## electron-induced cleavage of a free Os(OH)2 molecule into neutral Os(OH), the OH⁺ fragment ion and 2 outgoing electrons
B2GP-PLYP-D3(BJ)//ωB97X-D3(BJ) results
remark: not checked against measurements; a ground state's spin is unsure
thermochemical threshold energy at 0 K: 17.24 eV

## gas-phase dissociative ionization e⁻ + HfCp2H → HfCp2 + H⁺ + 2 e⁻
ωB97M-V//ωB97X-D3(BJ) results
remark: not checked against measurements; a ground state's spin is unsure
thermochemical threshold energy at 0 K: 16.90 eV

## formation of the Zr(OH)3⁺/F⁻ ion pair in electron collisions with free ZrF(OH)3 molecules
ωB97M-V//ωB97X-D3(BJ) results
remark: not checked against measurements
thermochemical threshold energy at 0 K: 9.68 eV

## gas-phase dissociative electron attachment e⁻ + TaCl4(acac) → TaCl4 + acac⁻, acac: acetylacetonato
B2GP-PLYP-D3(BJ)//ωB97X-D3(BJ) results
remark: not checked against measurements
thermochemical threshold energy at 0 K: 1.83 eV